[EAM (force field)] TiPdNi4 [F-43m, cubic], +2.4% uniaxial strain along [001], other dimensions held: energy relative to the unstrained structure = 4.906 meV/atom, σ_uniaxial (tensile > 0) = 4.973 GPa
[HSE06 hybrid DFT] CaRu2BPb2 [P4/mmm]: D(E) averaged from about 0.2 eV below to about 0.2 eV above EF = 0.202 states/eV per atom
[DFT-LDA] CuAu-ordered In0.5Ga0.5Sb: total energy with respect to the R-3m structure = -130.4 meV/atom
[r2SCAN+rVV10] C6H4BCl3N2Se [C2/m, monoclinic], at 4.5 GPa: electron band mass = 2.33 m_0
[SevenNet-l3i5 (machine-learned potential)] Pb4CGe3 [P3m1, trigonal] (remark: doubtful: it relaxed to a cell whose proportions differ from the given one's by over 8%): lowest q = 0 optical phonon frequency ν_opt (minus sign if imaginary) = 15.14 cm⁻¹
[PET-OMat-S (machine-learned potential)] Pd3Se4 [Fd-3m, cubic]: formation energy per atom = -0.30 eV per atom
[MS1] CsScMnBr6 [P312, trigonal]: largest local magnetic moment (spin contribution) = 4.546 μ_B
[evGW0@r2SCAN] MgAl2SnO6 [P-3m1, trigonal]: calculated lowest direct bandgap = 2.973 eV, median ħω of optical transitions = 13.89 eV
[DFT-LDA] LiYI4 [P-1, triclinic] (remark: doubtful: it includes the strain energy of another functional's geometry): E − E(P2/m ordering) = -6.774 meV/atom
[r2SCAN meta-GGA] YLu3Cu4C4 [Cmmm, orthorhombic]: formation energy per atom = -0.32 eV per atom
[r2SCAN meta-GGA] AgAu5In4Sb4 [P-1, triclinic], +1% biaxial strain in the (100) plane: maximum first-shell bond length around indium = 2.928 angstrom, εzz (z normal to the (100) plane) = -1.017 %
[mTASK] pyrite-type platinum pernitride, +1.5% uniaxial strain along [001], other dimensions held: electron band mass = 0.46 m_0